{"compound": "ordered Mg0.5Cd0.5Se", "space_group": "Pmc21", "system": "cadmium-site indium (In_{Cd}), 1 out of 8", "method": "PBEsol", "substitutional energy [eV]": 0.99}
{"compound": "Ba4ZnIn2", "space_group": "I4/mmm", "system": "indium-site gallium (Ga_{In}), 1 out of 8", "method": "PBEsol", "substitutional energy [eV]": 0.17}
{"compound": "AgIn5S4Se4", "space_group": "P-42m", "system": "indium-site aluminum (Al_{In}) (next to 2 S and 2 Se), 1 out of 10", "method": "PBEsol", "substitutional energy [eV]": -0.93}
{"compound": "palmierite-type Ba3Nb2O8", "system": "niobium-site iridium (Ir_{Nb}), 1 out of 4", "method": "r2SCAN", "substitutional energy [eV]": 9.41}
{"compound": "TiTaMoRu", "space_group": "F-43m", "system": "tantalum-site bismuth (Bi_{Ta}), 1 out of 8", "method": "PET-OMat-S (machine-learned potential)", "substitutional energy [eV]": 2.35}
{"compound": "MgSc2Au4Al", "space_group": "R-3m", "system": "magnesium-site lithium (Li_{Mg}), 1 out of 4", "method": "HSE06", "remark": "doubtful: it includes the strain energy of another functional's geometry", "substitutional energy [eV]": 0.24}
{"compound": "Pd5AuIn3", "space_group": "P63/mcm", "system": "Li substituting for Pd (14-fold site), 1 in 20", "method": "PET-MAD-S 1.6 (machine-learned potential)", "substitutional energy [eV]": -0.10}
{"compound": "SrGaSi", "space_group": "P-6m2", "system": "gallium-site aluminum (Al_{Ga}), 1 out of 8", "method": "PET-MAD-S 1.6 (machine-learned potential)", "substitutional energy [eV]": 0.22}
{"compound": "Cr2AlC", "space_group": "R3m", "system": "chromium-site vanadium (site 2 of 2), 1 out of 14", "method": "HSE06", "substitutional energy [eV]": -1.83}
{"compound": "1T-HfTe2", "space_group": "P-3m1", "system": "hafnium-site palladium (Pd_{Hf}), 1 out of 9", "method": "r2SCAN", "remark": "doubtful: it includes the strain energy of another functional's geometry", "substitutional energy [eV]": 2.69}
{"compound": "tetradymite-type Sb2SeTe2", "system": "antimony-site titanium (Ti_{Sb}), 1 out of 14", "method": "vdW-DF-C09", "remark": "doubtful: it includes the strain energy of another functional's geometry", "substitutional energy [eV]": -1.34}
{"compound": "Hf5Ga", "space_group": "Cmmm", "system": "gallium-site lead (Pb_{Ga}), 1 out of 6", "method": "r²SCAN+SOC", "remark": "doubtful: it includes the strain energy of another functional's geometry", "substitutional energy [eV]": 0.65}
{"compound": "Ga3PAsSb", "space_group": "Pmn21", "system": "Pb substituting for Ga (next to 1 As, 2 P and 1 Sb), 1 in 12", "method": "r²SCAN+D3(BJ)", "remark": "doubtful: it includes the strain energy of another functional's geometry", "substitutional energy [eV]": 1.70}
{"compound": "CaPdPtGe2", "space_group": "I-4m2", "system": "palladium-site cobalt (Co_{Pd}), 1 out of 5", "method": "HSE06", "substitutional energy [eV]": 0.64}
{"compound": "TaCoSi", "space_group": "Pnma", "system": "tantalum-site titanium (Ti_{Ta}), 1 out of 8", "method": "PET-OMat-S (machine-learned potential)", "substitutional energy [eV]": -0.37}
{"compound": "Hf3Zr2C3N2", "space_group": "Cm", "system": "carbon-site sulfur (S_{C}) (site 1 of 3), 1 out of 9", "method": "r²SCAN+SOC", "remark": "doubtful: it includes the strain energy of another functional's geometry", "substitutional energy [eV]": 0.25}
{"compound": "NdP", "space_group": "Fm-3m", "system": "neodymium-site scandium (Sc_{Nd}), 1 out of 16", "method": "SevenNet-l3i5 (machine-learned potential)", "substitutional energy [eV]": 0.61}
{"compound": "corundum-type Ti2O3", "system": "titanium-site yttrium (Y_{Ti}), 1 out of 16", "method": "r²SCAN+D3(BJ)-ATM", "substitutional energy [eV]": -0.58}
{"compound": "Hf6O", "space_group": "R-3", "system": "hafnium-site zirconium (Zr_{Hf}), 1 out of 24", "method": "r²SCAN+SOC", "remark": "doubtful: it includes the strain energy of another functional's geometry", "substitutional energy [eV]": -0.02}
{"compound": "ZnSn2", "space_group": "Fm-3m", "system": "zinc-site lithium (Li_{Zn}), 1 out of 8", "method": "r²SCAN+SOC", "remark": "doubtful", "substitutional energy [eV]": -0.82}
{"compound": "Ca2MgPd4Sb3", "space_group": "P-4m2", "system": "Cd substituting for Ca, 1 in 8", "method": "PBEsol", "substitutional energy [eV]": 2.55}
{"compound": "Hf6C", "space_group": "P-31m", "system": "carbon-site boron (B_{C}), 1 out of 4", "method": "PET-OMat-S (machine-learned potential)", "substitutional energy [eV]": 1.49}
{"compound": "MgZn3STe3", "space_group": "Amm2", "system": "Se substituting for S, 1 in 4", "method": "LDA", "remark": "doubtful: it includes the strain energy of another functional's geometry", "substitutional energy [eV]": 0.13}
{"compound": "ferroelectric LiTaO3", "space_group": "R3c", "system": "Hf substituting for Li, 1 in 8", "method": "SevenNet-l3i5+D3(BJ) (machine-learned potential)", "substitutional energy [eV]": 1.05}
{"compound": "NaBa3BiO6", "space_group": "R-3c", "system": "oxygen-site nitrogen (N_{O}), 1 out of 24", "method": "PBEsol", "substitutional energy [eV]": 5.11}
{"compound": "Hf3TiS2Se6", "space_group": "P3m1", "system": "selenium-site arsenic (As_{Se}) (site 4 of 6), 1 out of 18", "method": "r²SCAN+D3(BJ)-ATM+SOC", "remark": "doubtful: it includes the strain energy of another functional's geometry", "substitutional energy [eV]": 2.25}
{"compound": "ZrS", "space_group": "P4/nmm", "system": "Lu substituting for Zr, 1 in 16", "method": "HSE06", "substitutional energy [eV]": -0.56}
{"compound": "Zr2TiMoC4", "space_group": "R3m", "system": "carbon-site boron (B_{C}) (next to 3 Mo and 3 Zr), 1 out of 16", "method": "r2SCAN", "substitutional energy [eV]": 0.16}
{"compound": "HfTi3C2As2", "space_group": "P3m1", "system": "titanium-site tungsten (W_{Ti}) (site 1 of 3), 1 out of 12", "method": "HSE06", "substitutional energy [eV]": 1.27}
{"compound": "Cd2SnS2Se", "space_group": "P3m1", "system": "selenium-site chlorine (Cl_{Se}), 1 out of 4", "method": "LDA", "remark": "doubtful: it includes the strain energy of another functional's geometry", "substitutional energy [eV]": -0.58}
{"compound": "MgCd4S2Se3", "space_group": "Cm", "system": "sulfur-site chlorine (Cl_{S}) (next to 4 Cd), 1 out of 6", "method": "PBEsol", "remark": "doubtful", "substitutional energy [eV]": 0.47}
{"compound": "trirutile ZnTa2O6", "system": "tantalum-site sodium (Na_{Ta}), 1 out of 8", "method": "HSE06", "remark": "doubtful: it includes the strain energy of another functional's geometry", "substitutional energy [eV]": 14.60}